Simulation summary

Crystal  Space group  Method  Net magnetic moment [μB per atom]
CoGaS3  Cmc21  r2SCAN+rVV10  0.00